formula & space group & system & functional & remark & magnetization M [μB/atom] \\
\hline
Br$_2$Cl$_4$Cs$_2$Ir(100) surface & I4/mmm, no. 139 & 11.1 Å thick & DFT (PBEsol) & - & 0.11 \\
1T-Li$_2$NiO$_2$(0001) surface & - & 9.9 Å thick & DFT (PBEsol) & - & 0.40 \\
Co$_2$CrIr(001) surface & Cmcm, no. 63 & 4.0 Å thick & HSE06 hybrid DFT & - & 1.92 \\
MgNiPt$_2$(100) surface & I4/mmm, no. 139 & 7.8 Å thick & HSE06 hybrid DFT & - & 0.36 \\
Al$_{12}$Cr(001) surface & Im-3, no. 204 & 7.5 Å thick & HSE06 hybrid DFT & - & 0.17 \\
MnFeAl4 & P4/mmm & (101) surface, 5.6 Å film & r2SCAN meta-GGA & - & 0.78 \\
PuI3 & Cmcm & - & HISS & - & 1.25 \\
Al$_2$EuGe$_2$(11-20) surface & P-3m1, no. 164 & 6.3 Å thick & DFT (PBEsol) & - & 1.39 \\
Al$_4$MnPd$_3$(110) surface & P4/mmm, no. 123 & 6.3 Å thick & HSE06 hybrid DFT & - & 0.46 \\
CrFe4Rh & F-43m & - & GAM & - & 2.56 \\
SeSiU & I4/mmm, no. 139 & - & MS-B86bl & - & 0.55 \\
Co$_4$Ga$_3$Ta(100) surface & I4/mmm, no. 139 & 10.2 Å thick & HISS & - & 0.61 \\
Co$_4$Rh & I4/mmm, no. 139 & - & DFT-LDA & - & 1.30 \\
Al$_2$B$_2$Fe$_3$(110) surface & Cmmm, no. 65 & 11.4 Å thick & HISS & - & 0.80 \\
AgCo$_4$MnSe$_6$Te$_2$ & R3m, no. 160 & - & r2SCAN meta-GGA & - & 0.29 \\
Cu$_4$Ni$_3$(100) surface & C2/m, no. 12 & 5.4 Å thick & r²SCAN+rVV10 & - & 0.29 \\
CoMn$_2$Ni$_2$ & Cm, no. 8 & - & BEEF-vdW & - & 0.57 \\
Cu$_2$FePd$_8$ & C2/m, no. 12 & - & HSE12s & doubtful: the cells may be in different spin or electronic states, so their differences needn't come from the stated change & 0.54 \\
CrRu$_4$Ti$_3$ & P4/mmm, no. 123 & - & HSEsol & - & 0.31 \\
Co$_2$Cu$_3$Pt$_2$(001) surface & C2/m, no. 12 & 11.9 Å thick & DFT (PBEsol) & - & 0.57 \\
Fe$_3$MnNi$_6$ & P2$_1$/m, no. 11 & - & r2SCAN meta-GGA & - & 1.65 \\
O$_4$VW(010) surface & Pmn2$_1$, no. 31 & 9.4 Å thick & r2SCAN meta-GGA & doubtful: the k-mesh, or the interpolation on it, may be too coarse & 0.25 \\
CoP$_2$U(100) surface & P4/nmm, no. 129 & 5.5 Å thick & PBEsol+SOC & - & 0.35 \\
CoCr$_2$Se$_4$(110) surface & C2/m, no. 12 & 6.8 Å thick & HISS & - & 1.00 \\
gadolinium scandate(010) surface & P2$_1$/m, no. 11 & 7.7 Å thick & HSE12s & - & 1.40 \\
Al$_{12}$V(001) surface & Im-3, no. 204 & 7.5 Å thick & DFT (PBEsol) & - & 0.05 \\
HfFeIrGa & F-43m & (110) surface, 4.3 Å film & HSE06 hybrid DFT & - & 0.47 \\
BaCo$_2$N$_2$ & - & slab cut parallel to the (101) plane, film thickness ~8 Å, plane indexed on the ordered lattice, Zn replacing the outermost Co atoms & r2SCAN meta-GGA & doubtful & 0.00 \\
Cd$_4$MnS$_4$Se(100) surface & I-4, no. 82 & 18.3 Å thick & HISS & - & 0.50 \\
Co$_3$Ti(0001) surface & P6$_3$/mmc, no. 194 & 6.2 Å thick & DFT (PBEsol) & - & 0.75 \\
Fe$_3$Mn$_2$ & C2/m, no. 12 & - & DFT-LDA & - & 1.67 \\
F$_6$MgMnRb$_2$ & P4/mmm, no. 123 & - & DFT (PBEsol) & not the ground state & 0.50 \\